Computed values

At the ωB97X-D3(BJ) level, the pre-reaction complex of the gas-phase oxidative addition Mo(CO)5 + CH3OH → MoH(CH3O)(CO)5 (singlet) shows an O–H distance (bond broken in the reaction) of 0.96 Å, an O-H Mayer bond order (bond broken by the reaction) of 0.95, a r_Mo–O (bond formed during the reaction) of 2.33 Å, a molybdenum-oxygen bond order from Mayer analysis for the bond that the reaction forms of 0.21, a r_Mo–H (bond formed during the reaction) of 2.84 Å and a molybdenum-hydrogen bond order from Mayer analysis for the bond that the reaction forms of 0.00.

At the rev-vdW-DF2//r2SCAN+rVV10 level, the reaction OH* + BuNH2 → C4H10N* + H2O (BuNH2 = butylamine) on amorphous HfO2 with 6.7 OH per nm² (1.19 nm² cell) (remark: not checked against measurements; one patch of a glass that a learned potential made) shows an energy of the adsorbed products relative to the separated reactants of -0.26 eV, a net reaction energy with reactants and products at infinite separation of 0.57 eV and an energy required to desorb the gaseous product of 0.83 eV.

At the DD-PBE0 on HSE06 geometries level, F at an interstitial site (F_i) in monoclinic InGaZnO4 [P2/m] (Ga and Zn ordered in rows, charge 0, spin 1/2, about Cs symmetry, nucleus: In with 6 O at 2.16 to 2.25 Å, 5.15 Å from the atom with the most spin) (remark: the isotropic part lacks core polarization) shows an A_iso(¹¹⁵In) of -7.69 MHz and an axial hyperfine parameter b for indium-115 (with A∥ = a + 2b) of 0.08 MHz.

At the DFT-r2SCAN level, wurtzite AlN with Sc on 33.3% of the cation sites ((0001) film at +3% biaxial strain, one quasi-random Al32Sc16N48 cell) (remark: the same calculation in r2SCAN+rVV10 missed its lab check; functionals disagree widely) shows a kt² of 38.2 %.